First-principles data

* amorphous SiO_x (x = 1.75) in a supercell of composition Si40O70, reaction Si-O + HCl → Si-Cl + H-O of one molecule with one Si-O bond, at one 1.65 Å bond picked for a low transition state, with the attacked Si bonded to 3 O and 1 Si, and the leaving O to 2 Si at an angle of 135° to the bond: transition-state theory on r2SCAN+rVV10 (remark: not checked against measurements; the glass is a bond-switching model; rough, as the saddle's unstable mode wasn't resolved; no tunnelling or back reaction) log10 of the pre-exponential factor in s⁻¹ at 25 °C, including the zero-point contribution 11.1, log10 rate coefficient (s⁻¹, molecule already at the bond, 400 °C) 7.3, base-10 logarithm of the per-bond reaction rate in s⁻¹ under equilibrium with the gas phase (p = 1 bar, T = 400 °C) 2.4, log10 of the pre-exponential factor in s⁻¹ at 400 °C, including the zero-point contribution 11.7, log10 rate coefficient (s⁻¹, molecule already at the bond, 900 °C) 9.4, base-10 logarithm of the per-bond reaction rate in s⁻¹ under equilibrium with the gas phase (p = 1 bar, T = 900 °C) 3.7
* unsupported (111) nanosheet comprising 6 cationic layers of orthorhombic Pca21-ZrO2, polar axis c, with 1 × (OH⁻ added on the positive face and H⁺ added on the negative face), doped with 2 Y for Zr and 1 O vacancy per 46 Å² cell, dopants in the middle layers: LDA on r2SCAN+rVV10 geometries (remark: not checked against measurements; sensitive to the arrangement of H; its sign can depend on which middle layer the dopants took) ΔE_vac(doped) − ΔE_vac(undoped) with ΔE_vac taken as positive minus negative polar face 0.57 eV